First-principles data

B2Ir2La [I4/mmm]
functional: PBEsol with the coupling to phonons
linear specific heat coefficient: 4.75 mJ/(mol K²)

ZrBr4 [I4/mmm]
functional: DFT-r2SCAN
ε_inf: 4.79

calcium tantalum oxynitride [Cc]
functional: DFT-HSE06
theoretical min. direct gap: 2.49 eV
experiment: CaTaO2N (perovskite, Pnma): optical gap 2.4 eV (powder, from absorption onset wavelength, diffuse reflectance)

ZrTcSb [I4/mmm]
functional: DFT-r2SCAN
ρ_calc: 8.39 g/cm³
decomposition energy ΔE_d (compound minus competing phases): -6 meV/atom
E_coh: 5.38 eV per atom
DOS(E_F): 0.68 per eV per atom